Calculated properties

Formula & Symmetry & Case & Method & Result \\
\hline
MoPt$_2$Si$_3$ & Pmc2$_1$ & - & GGA-PBEsol & density of states within about 0.4 eV of the Fermi level 0.205 states/eV per atom \\
W$_2$Ag & Fmmm & (001)-oriented surface, 6.9 Å thick & GGA-PBEsol & density of states within about 0.2 eV of the Fermi level 0.959 states/eV per atom \\